DFT results

- Ru (P6_3/mmc, No. 194), ordered alloy with Ta substituting for 1 of 16 Ru atoms, neutral Ru15Ta cell of symmetry P-6m2, in tension along [0001], other stresses relaxed: r²SCAN (remark: run without spin, though a magnetic state lies lower at the highest stress) strain energy (at 11.2% tensile strain) 231.0 meV/atom, strain energy (at 12.5% tensile strain) 272.8 meV/atom, strain energy (at 15% tensile strain) 351.6 meV/atom